{"compound": "monoclinic HfO2", "space_group": "P21/c", "system": "Al on Hf's site next to Ta on Hf's site, charge 0", "method": "r²SCAN", "Q_O (Bader, single atom at r = 1.0 Å from the defect centre) [e]": -1.35, "Q_O (Bader, single atom at r = 1.7 Å from the defect centre) [e]": -1.25, "Q_O (Bader, single atom at r = 2.4 Å from the defect centre) [e]": -1.43, "Q_O (Bader, single atom at r = 2.5 Å from the defect centre) [e]": -1.25, "Q_O (Bader, single atom at r = 2.7 Å from the defect centre) [e]": -1.43, "mean Bader charge per atom for 2 O atoms lying 2.9 Å from the defect center [e]": -1.36}
{"compound": "hydroxylated wz-ZnO(0001) (5.6 μ-OH nm⁻²)", "system": "surface O atom (bonded to H and 2 Zn; accepting an H bond from N; 0.4 Å above the adsorbate-free surface's top heavy atom) beside intact adsorbed HNMe2, at a coverage of 0.92/nm²", "method": "r2SCAN on r2SCAN+rVV10 geometries", "remark": "the slab has an unscreened polarization field; a bond of the surface opens", "ground-state Bader charge of O [e]": -1.27, "final-state Bader charge of O, including the core-hole charge [e]": -0.79}